Compound; Symmetry; Case; Functional; Remark; Result
tetragonal Hf6Zn4InPb; I4/mmm, #139; +2% equibiaxial strain in (001); HSE; doubtful; energy difference ΔE with respect to the unstrained lattice 7.070 meV/atom
monoclinic Ca2NbN3; C2/c, #15; -2% equibiaxial strain in (010); SevenNet-l3i5+D3(BJ) (machine-learned potential); -; "energy difference ΔE with respect to the unstrained lattice 5.916 meV/atom; mean in-plane stress σ_∥ (positive = tensile) -3.082 GPa"
monoclinic ordered Hf0.25Ti0.75O2; Cm, #8; -2% equibiaxial strain in (100); GGA-PBEsol; -; "energy difference ΔE with respect to the unstrained lattice 8.300 meV/atom; mean in-plane stress σ_∥ (positive = tensile) -5.311 GPa"
tetragonal SrPtCuGa2; P4/nmm, #129; +1% equibiaxial strain in (001); GGA-PBEsol; -; "energy difference ΔE with respect to the unstrained lattice 0.890 meV/atom; mean in-plane stress σ_∥ (positive = tensile) 0.590 GPa"
hexagonal Ba2PtCuSb2; P-6m2, #187; -1.5% equibiaxial strain in (0001); MACE-MPA-0 (machine-learned potential); -; "energy difference ΔE with respect to the unstrained lattice 6.028 meV/atom; mean in-plane stress σ_∥ (positive = tensile) -2.219 GPa"
hexagonal Hf2S; P6_3/mmc, #194; shear strain of +2.25% between the [0001] and [11-20] directions; HSE; -; "energy difference ΔE with respect to the unstrained lattice 3.420 meV/atom; shearing stress 2.511 GPa"
87R-SiC; R3m, #160; under uniaxial strain of -1.5% in the [1-100] direction; Tersoff (force field); -; "energy difference ΔE with respect to the unstrained lattice 3.305 meV/atom; stress along the uniaxial loading direction (positive for tension) -6.811 GPa"
orthorhombic La2AlSi; Amm2, #38; -1.5% equibiaxial strain in (010); PET-OMat-S (machine-learned potential); -; "energy difference ΔE with respect to the unstrained lattice 3.582 meV/atom; mean in-plane stress σ_∥ (positive = tensile) -1.420 GPa"
trigonal WInO4; P-3m1, #164; -1% equibiaxial strain in (10-10); r²SCAN; -; "energy difference ΔE with respect to the unstrained lattice 1.050 meV/atom; mean in-plane stress σ_∥ (positive = tensile) -0.628 GPa"
ZrO2; P42/nmc; +1.5% shear strain between [100] and [001]; MACE-MPA-0 (machine-learned potential); -; "energy difference ΔE with respect to the unstrained lattice -0.033 meV/atom; shearing stress -0.054 GPa"
Nb5Se4; I4/m; +2% biaxial strain in the (110) plane; MACE-MPA-0 (machine-learned potential); -; "energy difference ΔE with respect to the unstrained lattice 8.886 meV/atom; mean in-plane stress σ_∥ (positive = tensile) 3.639 GPa"
V10Ru; C2/m; +2% biaxial strain in the (001) plane, other dimensions held; PET-OMat-S (machine-learned potential); -; "energy difference ΔE with respect to the unstrained lattice 12.45 meV/atom; mean in-plane stress σ_∥ (positive = tensile) 7.157 GPa"